First-principles data

Cu atom dissolved interstitially in amorphous NbN, relaxed from the largest voids, mean over sites
functional: RPBE on r2SCAN geometries
remark: the same calculation in r2SCAN missed its lab check; a learned potential made the glass; an estimate, as the glass settled further at some sites; the glass settled further at some sites; single hops understate the barrier to diffusion
solution energy at the transition state of the lowest-barrier hop (bulk Cu reference): 2.86 eV

an extra Al atom in amorphous W2N, relaxed from the largest voids, mean over sites
functional: DFT-r2SCAN
remark: this method missed its lab check; a learned potential made the glass; other atoms move most in some hops; the glass settled further at some sites; an estimate, as the glass settled further at some sites; single hops understate the barrier to diffusion
solution energy at the transition state of the lowest-barrier hop (bulk Al reference): 1.75 eV